First-principles data

bare CoSi2(111) slab whose topmost trilayer is Si–Co–Si, surface Co atom (bonded to 7 Si, and to B of the adsorbate; 0.6 Å below the adsorbate-free surface's top heavy atom) beside intact adsorbed BCl3, adsorbed at an areal density of 0.91/nm²
functional: RPBE ΔSCF on r2SCAN+rVV10 geometries
remark: its lab check passed, but had no case like this; at best metastable, as a reacted form is lower
ΔBE(Co 2p3/2) vs. the substrate peak: 0.35 eV

bare Co(0001), surface Co atom (bonded to 9 Co, and to C of the adsorbate; 0.1 Å above the adsorbate-free surface's top heavy atom; one of 2 alike) beside reacted AlEt3 (split into C4H10Al (on Co) and C2H5 (on Co)), coverage 1.19 per nm²
functional: r2SCAN ΔSCF on r2SCAN+rVV10 geometries
remark: its lab check passed, but had no case like this; other products may be lower; about the mean of a spin-split line
ΔBE(Co 2p3/2) vs. the substrate peak: -0.03 eV
initial-state contribution to the Co 2p3/2 core-level shift relative to the substrate peak: -0.07 eV
final-state (screening) contribution to the Co 2p3/2 binding energy shift from the substrate line: 0.04 eV